crystal, symmetry, system, theory, remark, result
Sc4P3S, Cmmm, -, r²SCAN, -, V/N 19 A^3/atom
TiVCr2N4, Pmm2, -, GGA-PBEsol, doubtful, V/N 9 A^3/atom
Pb2Cd3SnS6, P3m1, -, HSE, -, calculated E_g 0.8 eV
ordered Sn0.625Ge0.375O, P4mm, "+2.4% biaxial strain in the (001) plane, other dimensions held", rev-vdW-DF2, -, calculated E_g 0.9 eV
ordered Pd4Se0.5S0.5, P-4, +1.6% uniaxial strain along [100], GGA-PBEsol, -, V/N 15 A^3/atom
BaCa2NP, P4/mmm, at 1.5 GPa, r²SCAN, -, unit-cell parameter a 4.769 Å; mass per unit volume 3.626 g/cm3; avg. NN distance r_NN 2.634 Å; smallest first-neighbour distance of calcium 2.384 Å; longest Ca–X distance (X = first-shell neighbor) 2.384 Å; volumetric strain -2.501 %
Au2In2Bi, P-3m1, -, rMS-RPBEl, -, E_form -0.2 eV atom⁻¹
Ag3PSe4, P-43m, -, HSE, doubtful, calculated lowest direct band-gap energy E_dir 0.946 eV
PdCu6Al7, P2/m, -, HSE, -, calculated E_g 0.0 eV
Fe4IrMnSi2, P-4m2, -, GGA-PBEsol, -, calculated E_g 0.0 eV
In2TiSe3, P21/m, -, rev-vdW-DF2, -, E_form -0.7 eV atom⁻¹
LaRuIrAsP, C222, -, MS0, doubtful: it includes the strain energy of another functional's geometry, energy relative to the C2221 ordering 1.817 meV atom⁻¹